{"compound": "Al1 Ba1 Pd1 Sr1(11-20) surface", "space_group": "R3m", "system": "4.4 Å thick layer", "method": "HSE06 hybrid DFT", "work function [eV]": 2.46}
{"compound": "Al2 B3 In3 P8", "space_group": "P222", "method": "MACE-MPA-0 (machine-learned potential)", "energy of formation [eV per atom]": -0.10}
{"compound": "Al1 As2 Ga1 In6 Sb6", "space_group": "Cm", "method": "N12", "volume [Å³ per atom]": 31.6}
{"compound": "CdMg3ZnO5", "space_group": "P1", "method": "HSE06 hybrid DFT", "calculated band gap [eV]": 3.41}
{"compound": "C1 Cu1 N1 Se1", "space_group": "R3m", "method": "DFT (PBEsol)", "volume [Å³ per atom]": 19.1}
{"compound": "tetragonal double perovskite Cs2AgAuCl6(100) surface", "system": "7.2 Å thick layer", "method": "DFT-LDA", "remark": "doubtful: it includes the strain energy of another functional's geometry", "surface energy [J/m²]": 0.25}
{"compound": "Cl10 Cs1 Rb3 Tl2", "space_group": "Pmm2", "method": "TASK", "mean electron mass [electron masses]": 1.01}
{"compound": "calcium ruthenium trioxide", "space_group": "P6322", "system": "Y-on-Ca substitution, sublattice concentration 1/6", "method": "TPSS", "density of states within about 0.4 eV of the Fermi level [states/eV per atom]": 0.572}
{"compound": "Ni5GeSi", "space_group": "P4/mmm", "system": "In substituting for Ge, 1 in 4", "method": "r²SCAN+SOC", "density of states within about 0.4 eV of the Fermi level [states/eV per atom]": 0.593}
{"compound": "tantalum diselenide", "space_group": "P-6m2", "system": "Cd-on-Ta substitution (site 3 of 3), sublattice concentration 1/12", "method": "HSE06+D3(BJ)", "substitution energy [eV]": 3.45}
{"compound": "Al3 Co1 Cu2", "space_group": "P3m1", "method": "vdW-DF-cx", "net moment [μB per atom]": 0.08}
{"compound": "Ca2Ir4NiP3", "space_group": "P-4m2", "system": "neutral Ca vacancy, 30-atom cell, from the pure elements", "method": "r2SCAN meta-GGA", "defect formation energy [eV]": 3.61}
{"compound": "Ni2Al", "space_group": "Pnma", "method": "PET-OMat-S (machine-learned potential)", "volume [Å³ per atom]": 11.5}
{"compound": "Rh2 Ta1 Zn1", "space_group": "I4/mmm", "system": "Pt-on-Rh substitution, sublattice concentration 1/16", "method": "r²SCAN+SOC", "substitution energy [eV]": -0.05}
{"compound": "Rb2CaZnF6", "space_group": "Fm-3m", "system": "S substituting for F, 1 in 24", "method": "DD-RSH-CAM", "remark": "doubtful: the run may have ended in a false, metastable or unconverged electronic or spin state", "calculated widest gap near the Fermi level [eV]": 6.080, "calculated gap between filled and empty levels [eV]": 0.000, "largest spin moment on one atom [μB]": 0.625}
{"compound": "Au2 Ga1 Zr1(110) surface", "space_group": "Fm-3m", "system": "9.3 Å thick layer", "method": "HSE06 hybrid DFT", "density of states within about 0.2 eV of the Fermi level [states/eV per atom]": 0.555}
{"compound": "Ti4 W1(001) surface", "space_group": "P21/m", "system": "13.8 Å thick layer", "method": "r²SCAN+SOC", "work function [eV]": 3.30}
{"compound": "WCr4", "space_group": "I4/m", "system": "neutral O interstitial, 25-atom cell, W-rich", "method": "r2SCAN meta-GGA", "defect formation energy [eV]": -0.80}
{"compound": "Ni1 Si2 V2(001) surface", "space_group": "C2/m", "system": "22.8 Å thick layer", "method": "HSE03", "calculated band gap [eV]": 0.00}
{"compound": "SrMg2Ir2", "space_group": "I4/mmm", "system": "(100) surface, 8.7 Å film", "method": "r2SCAN meta-GGA", "mean distance to the nearest neighbour [Å]": 2.621, "distance between the film's outermost nuclei [Å]": 6.801, "shortest distance between two atoms [Å]": 2.394}
{"compound": "Ag1 Bi1 Sn1", "space_group": "I4mm", "method": "HISS", "density of states within about 0.2 eV of the Fermi level [states/eV per atom]": 0.339}
{"compound": "Ag3 Cu1 La4(110) surface", "space_group": "P4/mmm", "system": "10.5 Å thick layer", "method": "HSE03", "remark": "doubtful: it includes the strain energy of another functional's geometry", "surface energy [J/m²]": 0.76}
{"compound": "Cl1 Co1 F1", "space_group": "P21/m", "method": "PBEsol+SOC", "net moment [μB per atom]": 1.00}
{"compound": "VMn5Ga4", "space_group": "P4/mmm", "system": "(101) surface, 11.1 Å film", "method": "DFT (PBEsol)", "remark": "doubtful", "net moment [μB per atom]": 1.01}
{"compound": "SrAgCrSe3", "space_group": "P21/m", "method": "MVS", "largest spin moment on one atom [μB]": 3.331}
{"compound": "silver aluminium selenide", "space_group": "P-4m2", "system": "Zn-on-Ag substitution, sublattice concentration 1/8", "method": "r2SCAN meta-GGA", "lattice constant a [Å]": 3.995, "lattice constant c [Å]": 6.195, "mean distance from the doped site to its 4 nearest neighbours [Å]": 2.507, "change in volume per atom [%]": 0.541}
{"compound": "Pd3 S8", "space_group": "R-3", "system": "Se-on-S substitution (4-fold site), sublattice concentration 1/24", "method": "DFT (PBEsol)", "substitution energy [eV]": 0.22}
{"compound": "Cu1 Ge1 P3 Si1(010) surface", "space_group": "Cm", "system": "5.6 Å thick layer", "method": "DFT (PBEsol)", "density of states within about 0.2 eV of the Fermi level [states/eV per atom]": 0.362}
{"compound": "FePSe", "space_group": "P21/c", "method": "r2SCAN meta-GGA", "remark": "doubtful: the gap is so narrow that the bands may be inverted", "mean electron mass [electron masses]": 1.76}
{"compound": "Hf2CoAl8", "space_group": "Cmmm", "system": "Sn substituting for Al (site 1 of 3), 1 in 24", "method": "DFT (PBEsol)", "density of states within about 0.4 eV of the Fermi level [states/eV per atom]": 0.385}
{"compound": "Ga3 Ni1 Sr1", "space_group": "I4mm", "system": "neutral B in an interstitial position, 25-atom supercell", "method": "HSE06 hybrid DFT", "density of states within about 0.4 eV of the Fermi level [states/eV per atom]": 0.330}
{"compound": "Nb3Ga2C", "space_group": "P4132", "method": "DFT (PBEsol)", "shear modulus (Hill average) [GPa]": 110.7, "Young's modulus (Hill average) [GPa]": 281.2, "elastic constant C11 [GPa]": 327.6, "elastic constant C12 [GPa]": 142.7, "elastic constant C44 [GPa]": 124.8, "Poisson's ratio (Hill average)": 0.271}